Calculated properties

rhombohedral Hf₃Zr₂Hg₂C₂N₂ [#166]
functional: DFT-r2SCAN
atomic volume: 14.9 Å³ per atom

cubic KSr₃Ir₂Ta₂O₁₂ [#201]
functional: DFT-r2SCAN
atomic volume: 12.6 Å³ per atom

Zr2Co3Ga [P63/mmc]
functional: DFT-PBEsol
atomic volume: 13.8 Å³ per atom

orthorhombic ScSbS₃ [#62]
functional: DFT-r2SCAN
atomic volume: 23.7 Å³ per atom